Relaxed structures from a DFT study of these cases:
- an N vacancy with added H near the interface of Si3N4 on the polar faces of GaN
- an N vacancy near the interface of Si3N4 on the polar faces of GaN

They can include metastable forms and reference structures, such as a clean host or a free molecule. Learned potentials proposed many of the starting structures, and made any amorphous part.

A periodic cell (Ga75H22N145Si50), relaxed in HSE06:
292
Lattice="11.4786 0 0 -0.4415 11.4701 0 -0.2932 -0.2245 23.9293" pbc="T T T"
H 7.241 10.198 0.047
N 10.144 1.233 0.447
N 0.016 6.633 0.538
N 9.173 4.412 0.686
N 1.668 0.441 0.841
N 6.984 1.969 0.813
N 3.828 2.725 0.829
N 0.757 3.574 0.833
N 6.116 4.995 0.774
N 2.129 8.859 0.793
N 10.51 9.639 0.782
N 4.291 11.109 0.75
N 3.062 5.79 0.912
N 5.247 8.089 0.907
N 8.272 7.375 0.959
N 7.395 10.376 1.029
Ga 8.728 2.503 1.251
Ga 9.204 10.968 1.324
Ga 6.52 0.265 1.431
Ga 3.358 0.912 1.435
Ga 0.388 1.687 1.356
Ga 5.68 3.178 1.406
Ga 10.943 4.879 1.413
Ga 1.768 7.037 1.363
Ga 10.113 7.844 1.352
Ga 3.879 9.354 1.436
Ga 0.815 10.19 1.368
Ga 2.578 4.093 1.471
Ga 7.835 5.567 1.461
Ga 4.75 6.291 1.467
Ga 6.948 8.605 1.646
N 0.337 1.751 3.334
N 8.789 2.505 3.268
N 10.959 4.834 3.335
N 1.679 7.095 3.348
N 10.088 7.845 3.314
N 3.825 9.434 3.324
N 0.771 10.139 3.341
N 9.188 10.934 3.308
N 6.523 0.195 3.39
N 3.449 0.979 3.384
N 5.645 3.271 3.366
N 2.564 4.021 3.417
N 7.87 5.547 3.384
N 4.817 6.381 3.458
N 6.932 8.597 3.555
Ga 7.004 1.992 3.945
Ga 1.666 0.458 3.968
Ga 10.078 1.233 3.988
Ga 3.892 2.747 4.025
Ga 0.798 3.515 3.993
Ga 9.207 4.263 3.981
Ga 6.094 5.042 4.021
Ga 3.03 5.829 3.985
Ga -0.059 6.601 4.012
Ga 8.335 7.33 4.024
Ga 2.08 8.883 3.988
Ga 10.507 9.647 3.975
Ga 7.426 10.414 4.022
Ga 4.316 11.186 4.018
Ga 5.076 8.211 4.225
N 1.682 0.456 5.944
N 7.028 1.934 5.922
N 9.237 4.246 5.935
N 2.089 8.879 5.936
N 10.525 9.638 5.937
N 10.093 1.201 5.954
N 3.905 2.736 5.977
N 0.824 3.504 5.952
N 6.164 4.933 5.957
N 3.084 5.815 5.964
N -0.019 6.556 5.959
N 8.44 7.291 5.958
N 7.442 10.348 5.981
N 4.331 11.188 5.963
Ga 3.954 9.304 6.385
Ga 6.549 0.165 6.591
Ga 3.438 0.954 6.608
Ga 0.382 1.722 6.615
Ga 8.769 2.469 6.585
Ga 5.692 3.166 6.588
Ga 2.587 4.011 6.601
Ga 10.996 4.775 6.592
Ga 7.911 5.518 6.57
Ga 1.751 7.09 6.585
H 5.976 7.38 6.582
Ga 10.175 7.855 6.602
Ga 0.811 10.153 6.608
Ga 9.222 10.895 6.616
Ga 4.848 6.122 6.68
Ga 7.176 8.56 6.658
N 3.942 9.301 8.42
N 8.77 2.476 8.54
N 5.682 3.205 8.542
N 11.006 4.774 8.545
N 7.895 5.543 8.508
N 1.738 7.064 8.528
N 6.566 0.168 8.552
N 3.46 0.938 8.565
N 0.4 1.711 8.589
N 2.589 3.995 8.559
N 4.797 6.234 8.594
N 10.135 7.884 8.554
N 7.043 8.616 8.569
N 0.837 10.13 8.579
N 9.234 10.892 8.575
Ga 9.223 4.277 9.132
Ga -0.03 6.582 9.141
Ga 8.372 7.32 9.144
Ga 5.256 8.054 9.118
Ga 4.334 11.087 9.12
Ga 10.102 1.211 9.195
Ga 7.005 1.949 9.189
Ga 3.911 2.72 9.212
Ga 0.845 3.493 9.239
Ga 6.157 4.972 9.182
Ga 3.012 5.771 9.216
Ga 2.179 8.842 9.167
Ga 7.466 10.394 9.207
Ga 1.721 0.422 9.269
Ga 10.571 9.661 9.284
N 10.076 1.226 11.135
N 9.213 4.32 11.056
N 6.159 4.956 11.124
N -0.046 6.616 11.06
N 8.363 7.353 11.05
N 5.261 8.023 11.059
N 2.167 8.815 11.144
N 4.295 11.056 11.074
N 1.728 0.408 11.246
N 7.005 1.939 11.156
N 3.908 2.736 11.166
N 0.841 3.511 11.234
N 3.014 5.782 11.154
N 7.445 10.378 11.17
N 10.569 9.724 11.315
Ga 6.48 0.134 11.709
Ga 8.786 2.545 11.7
Ga 10.975 4.849 11.657
Ga 7.888 5.599 11.728
Ga 4.811 6.23 11.702
Ga 10.108 7.88 11.738
Ga 7.01 8.565 11.699
Ga 3.946 9.255 11.732
Ga 3.505 0.932 11.835
Ga 0.369 1.693 11.842
Ga 5.676 3.19 11.78
Ga 1.688 7.042 11.811
Ga 2.615 4.03 11.924
Ga 9.144 10.985 11.87
Ga 0.949 10.086 11.988
H 3.752 1.078 13.42
H 0.231 1.504 13.386
N 6.11 0 13.545
N 8.955 2.937 13.551
N 10.806 5.185 13.59
N 8.094 5.757 13.639
N 5.024 6.079 13.599
N 10 7.802 13.632
N 6.987 8.258 13.59
N 1.402 7.125 13.734
N 4.064 8.66 13.73
N 2.951 4.266 13.8
N 9.033 -0.013 13.939
N 5.578 3.113 13.873
N 1.574 9.806 13.95
H -0.007 4.523 14.015
H 6.547 3.368 14.094
Si 9.166 4.557 14.083
H 4.274 9.595 14.108
Si 8.405 7.4 14.151
Si 5.5 7.589 14.19
Si -0.214 6.824 14.266
Si 4.554 4.632 14.359
H 0.459 2.646 14.468
Si 2.388 8.33 14.474
H 9.328 10.963 14.493
Si 5.614 1.325 14.583
Si 6.965 11.17 14.617
Si 8.848 1.704 14.714
N 0.56 3.387 15.163
Si 0.905 10.588 15.246
N 7.267 1.363 15.281
Si 2.18 3.904 15.273
N 1.533 0.794 15.506
N 9.212 4.31 15.748
N 10.682 10.64 15.672
N 3.373 2.737 15.846
N 4.665 0.462 15.901
N 10.111 1.826 15.908
N 5.696 7.64 15.901
N 8.469 7.848 15.856
N 6.592 10.167 15.923
N -0.39 6.777 16.014
N 4.702 4.827 16.088
Si 10.621 3.449 16.178
N 2.811 8.036 16.163
Si -0.087 0.796 16.279
Si 3.028 1.175 16.279
H 9.049 5.098 16.359
N 1.947 5.25 16.401
Si 7.039 8.581 16.436
Si 9.806 7.575 16.897
Si 4.38 7.924 16.895
N 1.293 10.017 16.886
Si 5.277 10.862 16.915
Si 4.533 3.338 16.984
H 6.413 2.048 17.062
Si 3.443 5.393 17.2
Si 0.491 5.744 17.157
Si -0.357 10.19 17.293
N 4.249 9.573 17.517
N 11.07 4.209 17.616
Si 2.515 9.157 17.593
N 5.688 2.353 17.715
H 6.811 6.048 17.845
N 2.589 1.358 17.922
N 10.304 8.909 17.933
N -0.138 0.306 17.999
N 9.4 6.428 18.092
N 4.062 6.698 18.097
N 7.084 8.766 18.149
N 6.846 0.119 18.17
N 3.498 4.004 18.2
H 2.044 0.618 18.335
N 0.601 6.745 18.587
H 8.739 2.143 18.681
Si 7.929 5.991 18.801
Si 2.672 2.732 18.935
Si 7.368 10.36 18.873
Si 5.903 1.28 19.149
N 9.654 2.207 19.113
Si 10.062 3.89 19.054
N 8.356 4.428 19.347
N 2.108 8.846 19.326
Si 10.368 0.683 19.415
Si 10.566 6.514 19.379
N 8.978 10.673 19.491
Si 10.107 9.297 19.632
Si 6.501 8.126 19.715
Si 4.275 6.279 19.82
N 4.977 -0.063 19.943
Si 1.601 7.266 19.934
N 1.301 3.034 19.964
N 3.818 2.297 20.112
N 10.93 4.979 20.079
N 5.425 4.907 20.174
N 7.495 6.861 20.249
N 2.563 5.864 20.269
N 9.89 7.777 20.318
N 4.893 7.928 20.263
N 6.64 9.755 20.311
N 6.396 2.484 20.363
Si 7.107 4.05 20.443
N 2.136 0.325 20.494
Si 1.126 4.661 20.613
N -0.026 9.892 20.578
Si 1.718 10.068 20.564
Si 3.77 0.736 20.788
Si 4.894 3.368 20.755
Si 4.781 9.744 20.791
Si 1.128 1.605 21.049
N 10.988 0.937 21.135
H -0.385 10.701 21.098
N 0.69 7.363 21.545
Si 8.685 7.375 21.472
H 0.146 8.223 21.494
N 3.139 9.897 21.653
Si 7.255 10.098 21.914
N 8.366 0.281 22.15
N 7.352 4.308 22.181
N 0.77 4.833 22.322
N 8.188 8.744 22.324
N 4.51 3.641 22.411
N 9.536 6.029 22.361
N 5.526 10.156 22.39
H 7.564 0.823 22.489
N 4.069 0.95 22.459
Si 9.802 1.258 22.505
N 1.669 2.308 22.532
N 10.114 3.034 22.527
H 5.481 6.126 22.566
Si -0.177 6.236 22.642
Si 8.96 4.399 22.841
Si 5.773 4.731 22.949
Si 4.05 10.842 22.938
Si 3.42 2.414 23.038
Si 0.373 3.355 23.041
H 1.867 8.617 23.702
H 10.128 9.394 23.693
H 5.036 7.89 23.821
H 7.905 7.338 23.884

A periodic cell (Ga75H22N145Si50, charge -2), relaxed in HSE06:
292
Lattice="11.4786 0 0 -0.4415 11.4701 0 -0.2932 -0.2245 23.9293" pbc="T T T"
H 7.302 10.122 0.055
N 10.153 1.205 0.445
N 0.011 6.619 0.535
N 9.174 4.393 0.676
N 6.138 4.943 0.733
N 1.679 0.411 0.839
N 7.002 1.926 0.78
N 3.834 2.695 0.821
N 0.748 3.546 0.828
N 3.019 5.753 0.802
N 2.158 8.841 0.829
N 10.535 9.619 0.799
N 4.297 11.067 0.764
N 5.252 8.05 0.887
N 8.274 7.361 0.957
N 7.412 10.332 1.035
Ga 8.731 2.482 1.267
Ga 6.541 0.23 1.44
Ga 0.4 1.657 1.368
Ga 5.697 3.134 1.398
Ga 10.943 4.861 1.422
Ga 4.723 6.221 1.371
Ga 1.776 7.015 1.368
Ga 10.111 7.831 1.376
Ga 0.842 10.163 1.413
Ga 9.218 10.937 1.35
Ga 3.368 0.88 1.454
Ga 2.577 4.073 1.459
Ga 7.835 5.555 1.46
Ga 3.915 9.307 1.508
Ga 6.934 8.565 1.683
N 0.349 1.724 3.335
N 8.799 2.497 3.27
N 5.657 3.207 3.34
N 10.964 4.826 3.337
N 4.79 6.215 3.283
N 1.692 7.079 3.342
N 10.094 7.841 3.324
N 9.211 10.918 3.315
N 6.545 0.17 3.385
N 3.47 0.933 3.389
N 2.555 3.972 3.387
N 7.876 5.542 3.37
N 3.905 9.353 3.4
N 0.817 10.109 3.375
N 6.915 8.567 3.574
Ga 1.687 0.438 3.995
Ga 10.086 1.221 4.004
Ga 7.014 1.964 3.965
Ga 3.9 2.717 4.02
Ga 0.796 3.496 4
Ga 9.203 4.271 3.995
Ga 6.094 4.992 3.984
Ga 3.025 5.779 3.976
Ga -0.049 6.602 4.026
Ga 10.536 9.637 4
Ga 8.325 7.336 4.07
Ga 2.15 8.854 4.05
Ga 7.437 10.386 4.054
Ga 4.35 11.138 4.052
Ga 5.078 7.952 4.296
N 7.038 1.975 5.929
N 9.222 4.303 5.942
N 6.152 4.921 5.905
N 2.995 5.76 5.932
N 1.697 0.466 5.964
N 10.117 1.248 5.962
N 3.895 2.752 5.969
N 0.804 3.509 5.954
N -0.032 6.602 5.969
N 8.375 7.395 5.979
N 2.234 8.896 5.99
N 10.583 9.662 5.955
N 7.533 10.474 5.978
N 4.358 11.263 5.976
Ga 4.841 6.325 6.411
Ga 7.851 5.614 6.547
Ga 4.218 9.361 6.537
Ga 6.587 0.204 6.594
Ga 3.454 0.979 6.612
Ga 0.393 1.738 6.621
Ga 8.775 2.516 6.578
Ga 5.683 3.21 6.572
Ga 2.575 4.021 6.597
Ga 10.989 4.811 6.582
Ga 1.773 7.109 6.578
Ga 10.115 7.892 6.598
Ga 0.887 10.139 6.617
Ga 9.266 10.928 6.619
Ga 6.852 8.74 6.682
H 6.167 7.235 6.819
N 8.774 2.512 8.542
N 5.675 3.243 8.537
N 11 4.802 8.546
N 7.884 5.585 8.5
N 4.763 6.296 8.507
N 1.728 7.095 8.532
N 6.573 0.213 8.573
N 3.463 0.974 8.581
N 0.409 1.738 8.604
N 2.581 4.018 8.563
N 10.136 7.916 8.561
N 3.918 9.36 8.551
N 0.842 10.159 8.6
N 9.251 10.934 8.59
N 7.061 8.683 8.661
Ga 9.205 4.321 9.112
Ga 6.112 5.05 9.104
Ga -0.033 6.614 9.127
Ga 8.358 7.372 9.121
Ga 5.266 8.081 9.104
Ga 4.342 11.135 9.15
Ga 10.107 1.248 9.192
Ga 7.003 1.996 9.177
Ga 3.909 2.759 9.201
Ga 0.842 3.527 9.231
Ga 3.03 5.811 9.172
Ga 2.172 8.866 9.186
Ga 7.479 10.439 9.223
Ga 1.729 0.45 9.274
Ga 10.571 9.687 9.273
N 10.08 1.255 11.142
N 9.207 4.344 11.051
N 6.149 4.994 11.087
N 3.009 5.806 11.141
N -0.048 6.641 11.06
N 8.369 7.373 11.055
N 5.258 8.043 11.078
N 4.296 11.099 11.108
N 7.003 1.972 11.16
N 3.906 2.766 11.171
N 0.835 3.537 11.239
N 2.155 8.837 11.174
N 7.452 10.417 11.2
N 1.739 0.439 11.276
N 10.572 9.75 11.328
Ga 10.966 4.876 11.638
Ga 6.489 0.166 11.714
Ga 8.783 2.571 11.69
Ga 7.876 5.625 11.7
Ga 4.805 6.254 11.685
Ga 10.105 7.902 11.731
Ga 7.012 8.59 11.681
Ga 3.945 9.279 11.712
Ga 3.518 0.971 11.839
Ga 0.368 1.724 11.843
Ga 5.679 3.236 11.751
Ga 1.686 7.058 11.802
Ga 2.611 4.063 11.906
Ga 9.151 11.01 11.862
Ga 0.945 10.109 11.989
H 0.222 1.531 13.389
N 6.102 -0.008 13.547
H 3.842 1.147 13.451
N 8.949 2.948 13.552
N 10.798 5.197 13.584
N 8.084 5.767 13.629
N 5.014 6.087 13.595
N 9.996 7.813 13.635
N 6.982 8.27 13.59
N 1.398 7.129 13.738
N 4.056 8.665 13.74
N 2.945 4.27 13.797
N 5.572 3.133 13.865
N 9.019 0.008 13.958
H -0.014 4.533 13.997
N 1.572 9.812 13.966
H 6.539 3.378 14.095
Si 9.157 4.57 14.07
Si 8.397 7.408 14.138
H 4.267 9.603 14.109
Si 5.493 7.598 14.178
Si 4.55 4.638 14.346
Si -0.22 6.832 14.258
Si 5.565 1.324 14.547
H 0.446 2.651 14.452
Si 2.385 8.334 14.472
H 9.312 10.979 14.503
Si 6.95 11.186 14.621
Si 8.824 1.716 14.714
N 0.552 3.387 15.154
N 7.235 1.378 15.275
Si 2.172 3.903 15.262
Si 0.893 10.585 15.256
N 1.513 0.792 15.509
N 9.207 4.321 15.739
N 10.67 10.635 15.683
N 3.356 2.728 15.841
N 4.642 0.448 15.897
N 10.093 1.83 15.913
N 5.688 7.637 15.897
N 8.463 7.848 15.853
N 6.582 10.169 15.923
N -0.395 6.777 16.013
N 4.691 4.819 16.083
Si 10.612 3.452 16.163
N 2.799 8.03 16.169
Si -0.107 0.795 16.28
Si 3.014 1.166 16.274
H 9.054 5.11 16.35
N 1.94 5.243 16.401
Si 7.03 8.58 16.427
Si 9.799 7.573 16.892
Si 4.372 7.916 16.891
N 1.284 10.018 16.899
Si 5.262 10.856 16.907
H 6.39 2.027 17.041
Si 4.521 3.327 16.971
Si 3.436 5.382 17.197
Si 0.483 5.741 17.15
Si -0.367 10.189 17.301
N 4.241 9.564 17.519
N 11.062 4.203 17.607
Si 2.507 9.147 17.593
N 5.672 2.335 17.702
H 6.807 6.044 17.831
N 2.576 1.347 17.918
N 10.297 8.903 17.936
N -0.151 0.304 18.004
N 9.395 6.424 18.087
N 4.057 6.686 18.093
N 7.076 8.759 18.144
N 6.835 0.109 18.166
N 3.489 3.99 18.195
H 2.033 0.606 18.332
N 0.594 6.734 18.585
H 8.732 2.13 18.678
Si 7.923 5.982 18.789
Si 2.668 2.716 18.933
Si 7.356 10.351 18.872
Si 10.054 3.88 19.04
Si 5.885 1.264 19.139
N 9.645 2.198 19.114
N 8.347 4.413 19.32
N 2.102 8.829 19.326
Si 10.359 0.674 19.422
Si 10.56 6.503 19.376
N 8.967 10.663 19.492
Si 10.096 9.285 19.635
Si 6.497 8.114 19.711
Si 4.271 6.262 19.814
N 4.966 -0.086 19.936
Si 1.594 7.25 19.935
N 1.298 3.018 19.961
N 3.821 2.269 20.098
N 10.921 4.964 20.066
N 5.421 4.885 20.156
N 7.489 6.845 20.239
N 6.393 2.465 20.342
N 2.558 5.847 20.263
N 9.881 7.763 20.315
N 4.889 7.91 20.259
N 6.633 9.742 20.309
Si 7.108 4.027 20.424
N 2.129 0.306 20.491
Si 1.113 4.642 20.612
N -0.034 9.876 20.577
Si 1.711 10.049 20.566
Si 4.892 3.346 20.742
Si 3.765 0.711 20.791
Si 4.772 9.728 20.792
Si 1.122 1.587 21.049
N 10.983 0.917 21.134
H -0.39 10.69 21.093
N 0.682 7.341 21.538
Si 8.679 7.354 21.472
H 0.139 8.201 21.492
N 3.13 9.875 21.652
Si 7.243 10.082 21.917
N 8.359 0.261 22.16
N 7.364 4.277 22.152
N 0.752 4.81 22.312
N 9.532 6.007 22.35
N 8.177 8.725 22.311
N 4.512 3.61 22.393
N 5.515 10.133 22.384
N 4.065 0.919 22.46
Si 9.798 1.234 22.524
N 1.67 2.289 22.525
N 10.114 3.009 22.518
H 5.492 6.082 22.54
H 7.575 0.784 22.568
Si -0.181 6.217 22.654
Si 8.962 4.373 22.839
Si 5.789 4.688 22.93
Si 3.422 2.386 23.04
Si 0.369 3.333 23.043
Si 4.043 10.811 22.957
H 1.919 8.623 23.74
H 10.179 9.385 23.711
H 5.045 7.917 23.806
H 7.903 7.336 23.887
